DFT results

| compound | space group | system | theory | remark | substitution energy [eV] |
|---|---|---|---|---|---|
| Ge3 Mo2 Si5 V2 | No. 38 | $\mathrm{Mn_{V}}$ (next to 3 Ge and 7 Si), 1 in 6 | r2SCAN+rVV10 | - | 0.89 |
| N1 O1 P1 | No. 145 | $\mathrm{Si_{P}}$, 1 in 18 | PBEsol+D3 | doubtful: it includes the strain energy of another functional's geometry | -0.11 |
| Fe1 Sc2 Si2 | No. 12 | $\mathrm{Pb_{Si}}$ (3-fold site), 1 in 12 | r2SCAN+SOC | - | 2.62 |
| Cu3Au-type TiPt$_3$ | - | $\mathrm{Ba_{Ti}}$, 1 in 8 | r²SCAN | doubtful | 3.21 |